Simulation summary

compound & space group & case & theory & remark & result \\
\hline
diamond cubic Si & Fd$\bar{3}$m & Sb–N complex ($\mathrm{Sb_{Si}}$–$\mathrm{N_{i}}$), charge +1, spin 1/2, about Cs symmetry, nucleus: Si with 4 Si at 2.34 to 2.36 Å, 5.7 Å from the atom with the most spin, mean of 2 alike & HSE & sensitive to the k-mesh; the isotropic part lacks core polarization & eigenvalue of A(²⁹Si) closest to zero -10.2 MHz; median-magnitude eigenvalue of A(²⁹Si) -10.6 MHz; largest-magnitude principal value of the ²⁹Si hyperfine tensor -14.0 MHz \\
clean RuAl(110) surface & - & surface Ru atom (bonded to 6 Al and 4 Ru, and to C of the adsorbate; 0.1 Å above the adsorbate-free surface's top heavy atom; one of 2 alike) beside reacted Cr(CO)6 (split into C5CrO5 (on Al and Ru) and CO (on Al and Ru)), 1.00 nm⁻² coverage & PBEsol ΔSCF on r2SCAN+rVV10 geometries & its lab check passed, but had no case like this; its calibration, in a metal, may not carry over; other products may be lower & Ru 3d5/2 XPS peak position on a Fermi-referenced binding-energy scale calibrated with one measured line 278.72 eV \\
InGaZnO$_{4}$ (amorphous, low density, 4.75 g/cm³) & - & O atom (bonded to 2 In and 2 Zn at 1.90 to 2.25 Å), melt-quench model no. 8, without defects & HSE06 on r2SCAN geometries & such values missed their lab check; a learned potential made the glass & oxygen-17 quadrupolar coupling C_Q -1.90 MHz \\
amorphous Al$_{2}$O$_{3}$ film surface with an areal OH density of 7.2/nm² & - & MoCl5 adsorbed on a full inhibitor layer of ethanethiol (bound by EtSH + OH* → C2H5S* + H2O; 4.5 per nm²), less one molecule per cell,, lateral cell area: 1.11 nm² & transition-state theory on rev-vdW-DF2//r2SCAN+rVV10 & not checked against measurements; one patch of a glass that a learned potential made; the slab has a lower form; with estimated vibrations & activation energy of non-dissociative desorption at 400 °C (Arrhenius) 1.29 eV; log10 k$_{des}$ (k$_{des}$ in s⁻¹) for desorption of the intact molecule at 250 °C 6.3; log10 k$_{des}$ (k$_{des}$ in s⁻¹) for desorption of the intact molecule at 400 °C 9.1; log10 k$_{des}$ (k$_{des}$ in s⁻¹) for desorption of the intact molecule at 550 °C 10.8 \\